{"compound": "AlAgCu2Li4", "space_group": "R-3m, #166", "method": "DFT (PBEsol)", "lattice parameter a [Å]": 4.255, "lattice parameter c [Å]": 21.01, "ρ_calc [g/cm³]": 4.382, "mean nearest-neighbor separation [Å]": 2.566, "separation of the closest pair of atoms [Å]": 2.541}
{"compound": "hexagonal TiBaO3", "system": "indium on the titanium site (site 2 of 2), 1-in-6 replacement", "method": "DFT (PBE)", "lattice parameter a [Å]": 5.823, "lattice parameter c [Å]": 14.30, "doped-site bond distance d_avg, averaged over the 6 nearest neighbours [Å]": 2.160, "change in cell volume per atom [%]": 3.926}